Computed values

orthorhombic CaMg2Se3 in Immm, No. 71 by SCAN+rVV10 => m_h* (harmonic average over directions) 0.439 mₑ
Ru2Co2Ni in P2/m, -3% biaxial strain in the (001) plane, other dimensions held by PBEsol => density of states N(E) averaged over approximately E_F ± 0.2 eV 1.191 states/eV per atom, near-E_F spin polarization -23.55 %, largest atomic spin magnetic moment 1.690 μ_B, energy difference ΔE with respect to the unstrained lattice 47.92 meV atom⁻¹, avg. in-plane stress (+ = tension) -23.66 GPa
monoclinic Hg4Zn2SeTe5 in Cm, No. 8 by SevenNet-l3i5 (machine-learned potential) => bulk modulus 36 GPa
Sc2CuAl in P4/mmm by r2SCAN => ΔH_f -0.40 eV/atom
monoclinic Ti2MoC in C2/m, No. 12 by HSE06 => minimum optical phonon frequency ω_min at the Γ point (imaginary modes negative) 136.7 cm^-1
Sn3Si2 in Imm2, -0.5% uniaxial strain along [010] by LDA => density of states N(E) averaged over approximately E_F ± 0.2 eV 0.075 states/eV per atom
orthorhombic W3Pt6CoCu2 in Cmmm, No. 65 by HISS => total magnetic moment per atom 0.18 Bohr magnetons per atom
tetragonal Zr8CuRuRh2 in I4/mmm, No. 139 by WC => calculated bandgap 0.00 eV